Q: What does PET-MAD give for YPt2B (P6222) (temperature: 1600)?
A: The CTE anisotropy Δα (max − min over a, b and c) between 300 K and 1600 K, from MD using a universal MLIP is 13.1 ×10⁻⁶ K⁻¹.

Q: What does PET-MAD give for Al8CoHf2 (P4/mmm) (temperature: 1600)?
A: The CTE anisotropy Δα (max − min over a, b and c) between 300 K and 1600 K, from MD using a universal MLIP is 3.0 ×10⁻⁶ K⁻¹.